1. TaNiSi in F$\bar{4}$3m, (001) plane strained biaxially by +1%: HSE06 hybrid DFT lowest optical phonon at the zone centre (negative if imaginary) 231.9 cm⁻¹
2. SrY$_{3}$Si$_{4}$ in Cm: PET-OMAD-S (machine-learned potential) shear modulus (Hill average) 52.19 GPa, Young's modulus (Hill average) 127.7 GPa, highest zone-centre vibration of the computed cell 357.7 cm⁻¹, energy of mixing from YSi and SrSi in the Cmcm structure 61.65 meV/atom, Poisson's ratio (Hill average) 0.223, longitudinal speed of sound in a polycrystal 5.783 km/s
3. Mo7Ir in Pm-3: r2SCAN meta-GGA (remark: doubtful) density of states within about 0.2 eV of the Fermi level 0.685 states/eV per atom
4. Rb2LiInF6 in Fm-3m: N12 volume 15 Å³/atom